| compound | symmetry | system | method | result |
|---|---|---|---|---|
| intermetallic Hf$_{4}$CoCu$_{3}$ | Pmm2, orthorhombic | - | DFT (r2SCAN) | volume 16.5 Å³/atom |
| sodium silver thallium fluoride Na$_{2}$AgTlF$_{6}$ | R3, rhombohedral | - | hybrid DFT (HSE06) | volume 15.5 Å³/atom |
| SiH$_{8}$ | I$\bar{4}$m2, tetragonal | under an applied pressure of 1 GPa | DFT (LDA) | electron effective mass 0.55 m_e |
| ScBr$_{2}$I | C2/m, monoclinic | (001) in-plane biaxial strain of +2.4% | RS-DDH | calculated smallest direct gap 4.610 eV |
| cesium tantalum fluoride CsTaF$_{6}$ | R$\bar{3}$m, rhombohedral | - | DFT-PBEsol | formation energy -3.24 eV/atom |
| Y$_{2}$Co$_{4}$Si$_{3}$P | P4mm, tetragonal | antiferromagnetic order between adjacent (101) planes | DFT-PBEsol | volume 13.9 Å³/atom |
| intermetallic TiFe$_{2}$In | P4/mmm, tetragonal | - | DFT-PBEsol | bulk modulus 175 GPa |
| Sc$_{2}$SbTe | R$\bar{3}$m, rhombohedral | - | MACE-MPA-0 (machine-learned potential) | lowest optical phonon at the zone centre (negative if imaginary) 107.7 cm⁻¹ |
| zinc rhodium telluride ZnRhTe | F$\bar{4}$3m, cubic | (110) in-plane biaxial strain of +1.2% | PET-OMAD-S (machine-learned potential) | volume 19.1 Å³/atom |
| Ag2CoSnS4 | I-4 | +1% biaxial strain in the (001) plane, other dimensions held | DFT (r2SCAN) | magnetic moment 0.00 μB/atom |
| intermetallic Fe$_{2}$CoNi | I4/mmm, tetragonal | - | vdW-DF2 | density of states within about 0.2 eV of the Fermi level 1.154 states/eV per atom; mean Fermi velocity 2.593 10⁵ m/s; spin polarisation near the Fermi level -63.46 %; largest spin moment on one atom 2.622 μB |
| cesium scandium sulfide CsScS$_{2}$ | P6$_{3}$/mmc, hexagonal | under an applied pressure of 0.5 GPa | DD-RSH-CAM | calculated band gap 3.27 eV |